DFT results

At the DFT-r2SCAN level, ErZnTl [P6₃/mmc] shows an average Er Bader charge of 1.51 e, an average Zn Bader charge of -0.27 e and an average Tl Bader charge of -1.23 e.